With r2SCAN, we obtain for ScRh3C (Pm-3m) a density of 9.01 g/cm³, an atomization energy per atom of 6.14 eV atom⁻¹ and an electronic density of states at the Fermi level N(E_F) of 0.09 per eV per atom.
With r2SCAN, we obtain for CsTl(NO3)2 (Pmm2) a density of 4.62 g/cm³, a signed distance to the hull of all other phases (positive above) of 13 meV atom⁻¹ and an atomization energy per atom of 3.76 eV atom⁻¹.